DFT results

When Mg5Zn4Sn in P4/mmm is calculated with r²SCAN, the L* is 91, the a* coordinate in CIELAB color space is 2, the b* (CIELAB color) is -2 and the CIE 1976 a,b chroma is 3.